DFT results

Compound  Case  Functional  Remark  Bond length averaged over the stretching bonds [Å]
a-SiO2 (4.1 OH/nm²)  band of the symmetric Si-Cl stretch of Cl bonded to Si (mixed with the skeletal bend at Si bonded to C, two Cl and O; one mode per cell) at the reacting site before the step O-H* + O-Si(nPr)Cl2* → (O)2Si(nPr)Cl* + HCl (earlier: Si(nPr)Cl3 binds at O-H and loses Cl as HCl), cell area 1.5 nm²  DFT (PBEsol)  one small patch, and a learned potential made the glass  2.052